DFT results

AlBr(ads) on Al3Sc(111) with Al/Sc termination by rev-vdW-DF2 (remark: this method missed its lab check on binding energies) -> free energy of adsorption with harmonic vibrational contributions at 200 °C and 10 Pa -0.83 eV, free energy of adsorption with harmonic vibrational contributions at 300 °C and 10 Pa -0.59 eV, free energy of adsorption with harmonic vibrational contributions at 400 °C and 10 Pa -0.35 eV
aqueous half-reaction [MoO3Cl2(H2O)]²⁻ + H⁺ + e⁻ ⇌ [MoO2Cl2(OH)]²⁻ + H2O by r2SCAN-D4/SMD//B3LYP-D4 with 12 explicit outer waters (remark: the method's mean absolute error on like measurements is 0.30 V) -> E° vs SHE -0.38 V
an isolated pair of neutral Be and Pb atoms, lowest electronic state found, head-on collision, by centre-of-mass energy by scalar-relativistic ωB97M-V (remark: not checked against measurements) -> minimum interatomic separation R_min in a collision at 300 eV 0.622 Å, minimum interatomic separation R_min in a collision at 1000 eV 0.4065 Å, minimum interatomic separation R_min in a collision at 3000 eV 0.2598 Å
polar Pca2₁ phase of Hf0.5Zr0.5O2 with 6.25 cat.% Ce, (001) thin film, in-plane biaxial strain +1%, one Hf15Zr15Ce2O64 quasirandom supercell, homogeneous ferroelectric switching with the path passing through the tetragonal polymorph by r2SCAN+rVV10 (remark: the tetragonal structure is no minimum here, so the path may pass by others) -> mean displacement of the anion sublattice relative to the cation sublattice 0.539 Å, mean effective charge of an anion over its switching displacement -1.91 e
Ni(111) with adsorbed CNHC by RPBE//rev-vdW-DF2 (remark: the same calculation in rev-vdW-DF2 missed its lab check) -> energy of formation from CH4(g), NH3(g) and H2(g) 5.30 eV
pristine (100) surface of TiN, reaction [C2H5O]* + MoCl5 → Cl* + [C2H5O]MoCl4 at a full inhibitor layer of ethanol (bound by EtOH → C2H5O* + ½ H2; 6.7 per nm²), supercell area 1.78 nm², p_gas = 10 Pa by transition-state theory on optB88-vdW//r2SCAN+rVV10 (remark: not checked against measurements; each molecule is taken to wait as the bound ion; from a constrained structure, not a true saddle; the adsorbed precursor is ionized, so this holds only at about one per cell; with estimated vibrations) -> activation energy of the reaction from the adsorbed state, from the local Arrhenius slope at 400 °C 2.10 eV, log10 of the rate constant from the adsorbed state in s⁻¹ at 400 °C -4.9
amorphous indium-zinc oxide (2:1 In:Zn), Zn atom (bonded to 4 O; 2.76 Å from the defect) (the lower in coupling of 2 such) at an O vacancy holding two H (charge +2; as one H on metal and a hydroxyl; the missing O was bonded to 2 In and 2 Zn; nearest metals In at 2.0 Å, Zn at 2.1 Å, In at 2.7 Å, Zn at 3.3 Å and Zn at 3.4 Å) by HSE06 on r2SCAN geometries (remark: such values missed their lab check; a learned potential made the glass) -> QCC C_Q for Zn-67 -33.8 MHz
B4 zinc oxide, N dopant on an O site, in the q = -1 charge state by PBEsol -> smallest eigenvalue of the on-site force-constant matrix of N 17.3 eV/Å², intermediate principal on-site spring constant k_mid of nitrogen 18.3 eV/Å², on-site force constant of N along the stiffest direction 18.3 eV/Å²
gas-phase oxidative addition of SiH2Cl2 to RhCl(CO)2 to form RhH(SiHCl2)Cl(CO)2 by ωB97X-D3(BJ) -> reaction entropy ΔSr (298 K, 1 bar) -167.1 J/(mol K), reaction zero-point energy change ΔE_ZPE 2.9 kJ mol⁻¹
ditungsten carbide (W2C) (P-31m), H trapped at a vacancy of C, energetically preferred C site, 6 W in the coordination shell of H by RPBE on rescaled r2SCAN geometries (remark: not checked against measurements) -> interstitial H–vacancy binding energy without zero-point correction (positive = attractive) 0.48 eV, H–vacancy binding energy (relative to interstitial H, positive for attraction, with r2SCAN ZPE correction) 0.44 eV
conversion of aqueous [Zn(H2O)6]²⁺ to [Zn(C6H5O)(H2O)5]⁺ by uptake of C6H5O⁻ and loss of H2O, ligand, in any protonation state: phenolate by r2SCAN-D4/SMD//B3LYP-D4 with no outer waters (remark: the same calculation in ωB97M-V/SMD missed its lab check; the method's mean absolute error on like measurements is 8.8 log units) -> log10 K_assoc at T = 25 °C 7.8
2H-molybdenum disulfide (P6_3/mmc), W dopant on a Mo site by HSE06 (remark: a further charge may be stable) -> only thermodynamically stable charge state 0.00 e
W at the grain boundary of a Σ3 (110) twist bicrystal of bcc Mo, solute concentration per unit boundary area: 1.19 nm⁻² by PBEsol (remark: the same calculation in r2SCAN missed its lab check; the solute's site lies off the boundary plane) -> most negative segregation energy among the sites, from the most stable site in bulk Mo (negative = attractive) 0.01 eV
the reaction MoO2(NH3)Cl* → MoO2(NH3)* + Cl* on Mo/N-terminated β-Mo2N(001) by r2SCAN+rVV10//rev-vdW-DF2 (remark: this method puts whole depositions too far uphill) -> reaction energy at infinite separation of the adsorbed species -0.33 eV
reaction Ta(N(CH3)2)3(NH3)* → Ta(N(CH3)2)3* + NH3* on N-terminated ε-TaN(10-11) by rev-vdW-DF2 -> TS Ta···N distance (bond cleavage) 3.56 Å, abs(ν_imag) at the TS, rigid slab 88 cm-1, q_ads(TS), net Bader charge 0.04 e, zero-point energy correction to the forward activation energy -0.05 eV
amorphous In-Zn oxide (In:Zn = 1:1), In atom (bonded to 5 O at 2.04 to 2.32 Å), defect-free, quenched sample 1 by HSE06 on r2SCAN geometries (remark: such values missed their lab check, which had only other elements; a learned potential made the glass) -> ¹¹⁵In nuclear quadrupole coupling constant (C_Q) -223 MHz
diamond cubic Si (Fd-3m), Cd on Si's site, charge +1, spin 3/2, about Td symmetry, nucleus: Si with 4 Si at 2.35 to 2.36 Å, 5.97 Å from the atom with the most spin, mean of 12 alike by r2SCAN on HSE06 geometries (remark: the isotropic part lacks core polarization) -> isotropic hyperfine constant a(²⁹Si) -5.62 MHz, silicon-29 dipolar hyperfine coupling constant (A∥ − A_iso)/2 -1.65 MHz
excess La atom in non-crystalline La2O3, electron chemical potential at midgap by PBEsol on r2SCAN geometries (remark: not checked against measurements; a learned potential made the glass; this method may prefer other sites) -> energetically favoured charge state 3 e
wurtzite-structure AlN with 4.17% of its cation sites occupied by In, zero stress, one Al46In2N48 special quasirandom structure (SQS) by r2SCAN -> κ⊥ (static, perpendicular to c, fixed strain) 7.93, static k value along c at fixed strain 9.33
IGZO (InGaZnO4) (P2/m), defect pair of a native O interstitial and the H interstitial, ordered cations, spin moment of 1 μB in the +2 charge state and 0 μB in the +1 charge state, with the +1 state in a metastable geometry by HSE06 (remark: the pair isn't bound at some charges; such values missed their lab check) -> reorganisation energy λ for q = +1, starting at the q = +2 equilibrium geometry 1.57 eV
diffusion of the Si vacancy along the metastable form of the coincidence interface of C54 TiSi2(001) with N-terminated wurtzite AlN(000-1), AlN strained 2.5% and 1.9% to fit a 4:9 ratio of surface cells at 0.1° rotation, in the setting with a shortest and c longest by PBEsol (remark: the same calculation in r2SCAN missed its lab check; an idealized interface; the clean interface may be only metastable) -> segregation energy of the defect from the TiSi2 lattice interior (negative = trapped at the boundary) -2.52 eV
bare anatase TiO2(101), etch step CH3Cl(g) → CH3 (on 1 O) + Cl (on 1 Ti) (CH3Cl breaking its C-Cl bond), 1.16 nm² surface cell by RPBE//r2SCAN+rVV10 (remark: not checked against measurements) -> energy barrier from the adsorbed state 1.78 eV, relative energy of the transition state, with the separated reactants as zero 1.83 eV, reverse activation energy 1.75 eV, maximum energy climb along the reaction path, from any state to a later one 1.83 eV
Ni-terminated δ-Ni2Si(100) with Cu substituted for one Ni atom 0.7 Å below the surface, lattice parameters b < a < c by r2SCAN+rVV10 on rescaled rev-vdW-DF2 geometries (remark: the same calculation in rev-vdW-DF2 missed its lab check on pure metals) -> solute segregation energy (zero at the corresponding site 3.8 Å deep, negative where this site is more stable) -0.43 eV
bare Cu(111), inhibitor layer of butanoic acid (bound by nPrCOOH → C4H7O2* + ½ H2), 1.48 nm² cell, 0.7 molecules per nm² by r2SCAN+rVV10 -> van der Waals footprint of the molecules as a fraction of the surface area 0.19, largest pinhole diameter 9.1 Å, mean height of the topmost atoms of the molecules above the surface 5.3 Å
ZrCl4/Al(111), clean surface, undissociated, 0.91 molecules/nm² by rev-vdW-DF2 (remark: the same calculation in r2SCAN+rVV10 missed its lab check) -> energy of adsorption, negative when adsorption is favorable -1.14 eV
trigonal barium disilicide (P-3m1), r2SCAN-relaxed structure by r2SCAN + Boltzmann transport with a constant mean free path (remark: this method missed its lab check; the bands' parts of the mean Hall coefficient nearly cancel, so unequal scattering could change even its sign) -> low-field Hall coefficient R0 for H ∥ a at T = 295 K -0.153 ×10⁻¹⁰ m³/C, initial slope dρ_H/dB of the ordinary Hall resistivity at 295 K for B ∥ c (negative if electron-like) -3.25 ×10⁻¹⁰ m³/C, directionally averaged low-field Hall coefficient R0 at T = 295 K -1.19 ×10⁻¹⁰ m³/C
amorphous SiO2 surface with an OH density of 4.1 nm⁻², methoxytrimethylsilane adsorbed, supercell area 1.45 nm², p_gas = 10 Pa by transition-state theory on HSE06-D3(BJ)//r2SCAN+rVV10 (remark: not checked against measurements; one patch of a glass that a learned potential made; the slab has a lower form) -> log₁₀ of the equilibrium fractional surface coverage of the undissociated molecule at 250 °C, reactions excluded -4.0
excess Na atom in non-crystalline TaC, inserted into the largest voids, then relaxed, average over sites by r2SCAN (remark: a learned potential made the glass) -> Bader charge of Na at its equilibrium site 0.77 e, QTAIM atomic volume of Na at the equilibrium position 6.8 Å^3, Na magmom, relaxed site 0.0 μ_B, distance from Na to its nearest neighbor at rest 2.31 Å
gaseous AcOtBu⁺, doublet, cation of: tert-butyl acetate by ωB97X-D3(BJ) -> least positive Hirshfeld (stockholder) charge carried by any one CH3 group 0.11 e, most positive Hirshfeld charge on a single CH3 group 0.27 e, minimum q_Hirshfeld over C atoms not bonded to H 0.10 e, highest Hirshfeld charge among C atoms not bonded to H 0.29 e, least positive Hirshfeld partial charge among the oxygen atoms -0.04 e, maximum Hirshfeld atomic charge q_max(O) 0.07 e
isolated system of one neutral silicon atom and one neutral phosphorus atom, lowest state identified, spin-unrestricted SCF by scalar-relativistic Hartree-Fock (remark: unlike r2SCAN's) -> N↑ − N↓ at 0.3 Å separation 3
β-Si3N4(0001) with 6.0 NH2 and 6.0 NH per nm², band of the scissor of NH2 bonded to Hf and Si (one mode per cell) at the reacting site after the step N-H* + Hf(NEtMe)4 → N-Hf(NEtMe)3* + HNEtMe, 1.5 nm² cell by rev-vdW-DF2 (remark: not checked against measurements; the product may have lower forms) -> IR intensity per cell with the field normal to the surface 5.2 km/mol
aqueous cleavage of the In-N bond of [In(OH)3-NH2]⁻ (a cluster model of InN in an alkali) by water, hydrolytic cleavage in neat water with 3 additional explicit waters by PBE0-D3(BJ)/SMD//B3LYP-D4 (remark: this method missed its lab check; includes the metal's uptake of water; the metal may hold too few waters) -> Gibbs energy change ΔG for forming the prereaction complex from the separated reactants at 25 °C -57.4 kJ mol⁻¹, Gibbs free energy of activation for In–N bond cleavage at 25 °C relative to the separated reactants -31.7 kJ mol⁻¹, G(product complex) − G(separated reactants) at 25 °C -39.9 kJ mol⁻¹